formula & space group & case & theory & remark & VBM depth below vacuum [eV] & experimental value \\
\hline
SrFeO4 & I41/a & (100) surface & r2SCAN & - & 5.95 & - \\
Bi12GeO20 & I23 & (301) surface & r2SCAN & - & 5.31 & - \\
Li2Se2 & P-1 & (001) surface & r2SCAN & - & 5.10 & - \\
TlIn5S6 & P21/m & (101) surface & r2SCAN & - & 5.60 & - \\
(010) BaY2NiO5 surface & Immm & - & r2SCAN & - & 4.99 & - \\
(010) tin(II) tungstate surface & Pnna & - & r2SCAN & - & 5.27 & - \\
(11-20) ZnGaSbTe surface & R3m & - & r2SCAN+rVV10 & - & 5.02 & - \\
(110) NaCaP surface & F-43m & - & r2SCAN & - & 3.94 & - \\
(0001) TiGeO3 surface & R-3 & - & r2SCAN & - & 5.70 & - \\
(110) AgCd2InS4 surface & Pmn21 & - & r2SCAN & - & 6.03 & - \\
(100) SrNdCrO4 surface & I4mm & - & r2SCAN & 4f levels left out & 2.89 & - \\
(0001) 2H-molybdenum(IV) telluride surface & P63/mmc & - & r2SCAN+rVV10 & - & 5.05 & ionisation energy = 4.9 eV ((0001) face, photoemission) \\
(001) InSn2Br5 surface & I4/mcm & - & r2SCAN+rVV10 & - & 6.12 & - \\
(11-20) YAs3S6 surface & R-3 & - & r2SCAN+rVV10 & - & 6.22 & - \\
(11-1) Rb2BaO2 surface & P21/c & - & r2SCAN & - & 2.21 & - \\
(101) Zn2GeS4 surface & I-42m & - & r2SCAN & - & 6.54 & - \\
(10-11) BaVTeO6 surface & P-31c & - & r2SCAN & - & 4.88 & - \\
HfZr2N4 & Pnma & (100) surface & r2SCAN & - & 5.46 & - \\
(10-14) dolomite-type MgSn(BO3)2 surface & - & - & r2SCAN & - & 7.14 & - \\
(100) MgGe2O5 surface & Pbam & - & r2SCAN & - & 7.73 & - \\
(0001) lithium metavanadate surface & R-3 & - & r2SCAN & - & 6.57 & - \\
(110) Ga2GeTe surface & I-42d & - & r2SCAN & - & 4.81 & - \\
(001) lithium scandium oxide surface & I41/amd & - & r2SCAN & - & 5.02 & - \\
BaLa2O4 & Cmce & (100) surface & r2SCAN & - & 4.53 & - \\
(110) CuMg2AlSe4 surface & Pmn21 & - & r2SCAN+rVV10 & - & 5.39 & - \\
(100) Ag2SiTe2Se surface & Cmc21 & - & r2SCAN+rVV10 & - & 5.24 & - \\
Ga5As3Se3 & Cm & (010) surface & r2SCAN & - & 5.68 & - \\
(100) Na2CdSnS4 surface & I-4 & - & r2SCAN+rVV10 & - & 6.30 & - \\
(120) Zn5SeS4 surface & I-4 & - & r2SCAN+rVV10 & - & 6.23 & - \\
(11-1) Cs2SnSe3 surface & C2/m & - & r2SCAN+rVV10 & - & 4.64 & - \\
Nd(HCO2)(SO4)·H2O & P41 & (110) surface & r2SCAN+rVV10 & 4f levels left out & 7.27 & - \\
NaGaTe2 & I4/mcm & (110) surface & r2SCAN & - & 4.03 & - \\